First-principles data

HfZrO4 [Pc], Mg on Hf's site next to a vacancy of O, polar orthorhombic phase, Hf and Zr in alternate (001) planes, charge +1, spin 1/2, on the O site with 2 Hf and 1 Zr at a mean 2.11 Å, about C1 symmetry, nucleus: Zr with 7 O at 2.10 to 2.22 Å, 2.15 Å from the atom with the most spin by PBEsol on HSE06 geometries (remark: this charge is never the stable one; the isotropic part is numerically unsure by about 3 MHz; the isotropic part lacks core polarization) => a_iso(⁹¹Zr) 9.67 MHz